Computed values

Formula & Symmetry & System & Functional & Hole effective mass m_h* harmonically averaged over directions [m₀] & Strain-induced change in total energy [meV atom⁻¹] & σ (uniaxial, tension positive) [GPa] \\
\hline
monoclinic ordered MgGe₀.₅Si₀.₅O₃ & Cc & ε_[010] = +2.4%, uniaxial & PBE & 4.242 & 1.817 & 2.239 \\